Calculated properties

orthorhombic Ba2Sr3Ca in Amm2 / BEEF-vdW / mixing energy relative to Ba5Ca and Sr5Ca in the P-62m structure: 7.050 meV/atom